Calculated properties

compound & space group & experiment & functional & result \\
\hline
pentalithium aluminate & Pmmn & Li5AlO4 (phase not stated): density = 2.22 g/cm³ & GGA-PBE & ρ 2.20 g/cm3; E_hull (compound itself excluded from the hull) -24 meV/atom; E_coh 4.61 eV per atom \\
Na2UTcO6 & P2_1/c & - & r2SCAN+U & theoretical E_gap 0.9 eV \\
Fe2ReO6 & P4_2/mnm & - & r²SCAN & ρ 6.92 g/cm3; E_hull (compound itself excluded from the hull) 59 meV/atom; E_coh 5.43 eV per atom \\
Li2PbGeS4 & I-42m & - & r2SCAN+rVV10 & total magnetic moment per atom 0.0 μB/atom \\
copper manganese antimonide & P4/nmm & - & r²SCAN & ρ 7.43 g/cm3; E_coh 3.30 eV per atom; total DOS at the Fermi energy 0.267 per eV per atom \\
Ni2FeCl6 & P-31m & - & GGA-PBE & ρ 2.95 g/cm3; E_hull (compound itself excluded from the hull) 10 meV/atom; E_coh 3.25 eV per atom \\
CsPdF3 & Pm-3m & - & r²SCAN & E_form -2.1 eV per atom \\
Rb2AgInCl6 double perovskite & - & - & r2SCAN+rVV10 & total magnetic moment per atom 0.0 μB/atom \\
BeMoN2 & R3m & - & r²SCAN & total magnetic moment per atom 0.0 μB/atom \\
NbFeH3 & Cmcm & - & r²SCAN & E_form -0.1 eV per atom \\
ScCoH6 & C2/m & - & r²SCAN & E_form -0.3 eV per atom \\
arsenic trisulfide & C2 & - & r2SCAN+D4 & total magnetic moment per atom 0.0 μB/atom \\
Hf2ZrBeN & Cmcm & - & r²SCAN & cell volume per atom 16 Å³/atom \\
Ba2Rh3In & P63/mmc & - & r²SCAN & cell volume per atom 22 Å³/atom \\
CaGa2O4 & P21/m & - & r2SCAN+rVV10 & total magnetic moment per atom 0.0 μB/atom \\
Ga3Al5O12 & R3 & - & r²SCAN & total magnetic moment per atom 0.0 μB/atom \\